Simulation summary

formula & space group & case & functional & γ_surf [J m⁻²] \\
\hline
Lu2Hf2O7 & #12 & (111) face & DFT (r2SCAN) & 1.11 \\
Bi2SeS2 & #160 & (01-18) face & r2SCAN+rVV10 & 0.41 \\
Hf2ZrCo9 & #166 & (02-21) face & DFT (r2SCAN) & 2.36 \\
Cu2CdSnTe3S & #8 & (001) face & r2SCAN+rVV10 & 0.42 \\
TlTeS & #1 & (010) face & DFT (r2SCAN) & 0.18 \\
BaLa2O2 & #164 & (01-12) face & DFT (r2SCAN) & 0.34 \\
CaTi(BO3)2 & #148 & (10-14) face & DFT (r2SCAN) & 0.81 \\
AlCl3 & #12 & (20-1) face & r2SCAN+rVV10 & 0.13 \\